First-principles data

1. cubic rubidium magnesium chloride, Mg$_{\mathrm{i}}^{0}$, 40-atom supercell, elemental reference states: PET-OMat-S (machine-learned potential) formation enthalpy 3.14 eV
2. C$_3$HfNbV (P3m1, No. 156): MACE-MPA-0 (machine-learned potential) softest optical mode frequency at q = 0 (negative if unstable) 123.0 cm-1
3. MgB2GeO6 (R-3), neutral O vacancy, 40-atom cell, from the pure elements: mBEEF (remark: doubtful: it includes the strain energy of another functional's geometry) formation enthalpy 5.95 eV
4. Cr$_3$V (Cmcm, No. 63), Va$_{\mathrm{Cr}}^{0}$ (next to 4 Cr and 4 V), periodic cell with 32 atoms: GGA-PBEsol density of states within about 0.4 eV of the Fermi energy 0.744 states/eV per atom
5. ordered Hf$_2$In$_{0.5}$Ga$_{0.5}$ (P4/mcc, No. 124), In$_{\mathrm{Ga}}^{0}$, periodic cell with 24 atoms: GGA-PBEsol density of states within about 0.4 eV of the Fermi energy 1.018 states/eV per atom
6. Pt$_5$WZn$_4$ (P4/mmm, No. 123): GGA-PBEsol heat of formation -0.50 eV atom⁻¹
7. Si4CGe3 (P3m1), (11-20) surface, 5.5 Å film: r2SCAN+rVV10 (remark: doubtful) density of states within about 0.2 eV of the Fermi energy 0.190 states/eV per atom
8. C$_7$Nb$_3$Ta$_4$ (R$\bar{3}$m, No. 166): GGA-PBEsol density of states within about 0.4 eV of the Fermi energy 0.335 states/eV per atom, shear modulus (VRH average) 224.6 GPa, aggregate Young's modulus Y (VRH) 550.2 GPa, c$_{11}$ 617.1 GPa, c$_{12}$ 170.7 GPa, c$_{13}$ 213.9 GPa
9. CaPtZn3 (Cmcm): SOGGA (remark: doubtful: it includes the strain energy of another functional's geometry) heat of formation -0.39 eV atom⁻¹
10. silver tetraiodozincate (Pmn2$_1$, No. 31): HSE calculated largest E$_g$ near the Fermi energy 3.236 eV, calculated E$_{gap}$ (HOMO-LUMO) 3.236 eV
11. Cd$_4$STe$_4$Zn (Imm2, No. 44): vdW-DF3-opt1 electron effective mass m* 0.06 mₑ
12. Cu$_2$Pt$_7$ (P$\bar{3}$1m, No. 162): SOGGA11 calculated bandgap 0.00 eV
13. RuTa$_3$ (Fm$\bar{3}$m, No. 225), Fe$_{\mathrm{Ru}}$, site fraction 1/8: r²SCAN density of states within about 0.4 eV of the Fermi energy 0.657 states/eV per atom
14. HfZrTi2S8, Sn substituting for Ti in a sheet, 1 in 6: HISS E$_{vac}$ − E$_{CBM}$ 5.53 eV
15. AgPt$_2$Se$_4$ (I4$_1$/amd, No. 141): r²SCAN density of states within about 0.4 eV of the Fermi energy 0.461 states/eV per atom
16. V5S8 (C2/m), In substituting for V (site 3 of 3), 1 in 10: GGA-PBEsol energy of substitution 2.81 eV